First-principles data

bare Rh(111), surface Rh atom (bonded to 9 Rh, and to O of the adsorbate; 0.1 Å above the adsorbate-free surface's top heavy atom; one of 3 alike) beside the adsorbed product of the step OMe* → O* + CH3* (earlier: OMe is adsorbed alone), coverage 1.01 per nm² by PBEsol ΔSCF on r2SCAN+rVV10 geometries (remark: the product may have lower forms) → Rh 3d5/2 core-level binding energy relative to EF (calibrated against one experimental peak) 307.08 eV, Rh 3d5/2 core-level shift with respect to the substrate line -0.14 eV